Computed values

[r2SCAN+rVV10] freestanding polar orthorhombic (Pmn2_1) HfO2 (011) slab with 5 cation layers, indexed on a 3.4 × 5.1 × 3.8 Å cell, with 2 × (O replaced by NH) on each face per 43 Å² cell (remark: not checked against measurements; it may have no barrier to the lower form; only metastable): ⟨M–O⟩ bond length of 4-coordinated O at the positive polar (P⁺) termination = 2.20 Å, mean Bader partial charge on oxygen atoms bridging 4 cations at the face toward which the polarization points = -1.34 e